First-principles data

According to r²SCAN+rVV10, Zr$_2$Zn (I4/mmm, No. 139) has a V$_{zz}$(Zn) of -1.16 10²¹ V/m², a η$_Q$(Zn) of 0.00, a highest ν$_{NQR}$ of ⁶⁷Zn of 1.02 MHz and a ⁶⁷Zn quadrupolar coupling constant (C$_Q$) of 3.41 MHz.
At the r²SCAN+rVV10 level, ZnHfN2 (R-3m) shows a V$_{zz}$(Zn) of -23.05 10²¹ V/m², a η$_Q$(Zn) of 0.00, a highest ν$_{NQR}$ of ⁶⁷Zn of 20.40 MHz and a ⁶⁷Zn quadrupolar coupling constant (C$_Q$) of 68.00 MHz.
At the r²SCAN+rVV10 level, Hf$_2$ZrZnN (Cmcm, No. 63) shows a V$_{zz}$(Zn) of 6.27 10²¹ V/m², a η$_Q$(Zn) of 0.55, a highest ν$_{NQR}$ of ⁶⁷Zn of 5.26 MHz and a ⁶⁷Zn quadrupolar coupling constant (C$_Q$) of 18.48 MHz.